TASK run on β-ZrSi (Cmcm) (remark: not checked against measurements) finished: Sharvin conductance per unit area through the (001) plane = 0.343 ×10¹⁵ S/m², Sharvin conductance per unit area through the (100) plane = 0.302 ×10¹⁵ S/m², Sharvin conductance per unit area through the (010) plane = 0.290 ×10¹⁵ S/m², Sharvin conductance per unit area through the (110) plane = 0.307 ×10¹⁵ S/m², Sharvin conductance per unit area through the (101) plane = 0.303 ×10¹⁵ S/m², Sharvin conductance per unit area through the (011) plane = 0.345 ×10¹⁵ S/m²